| Compound | Space group | Case | Theory | Remark | Result |
|---|---|---|---|---|---|
| LaYAl2O6 | No. 155 | +3.6% uniaxial strain along [11-20] | r²SCAN+D3(BJ) | without LO-TO splitting | highest phonon wavenumber at q = 0 (without LO–TO splitting) 759 cm⁻¹ |
| Sr2TaTiO6 | No. 225 | - | DFT (PBEsol) | - | volume per atom 12.5 Å³/atom |
| Hg4PbSiP4 | No. 38 | - | PET-OMAD-S (machine-learned potential) | - | frequency of the lowest Γ-point optical mode (negative values denote imaginary frequencies) -38.45 cm⁻¹ |
| GaN | - | ultrathin sheet | HSE06 hybrid DFT | - | calculated energy gap 3.58 eV |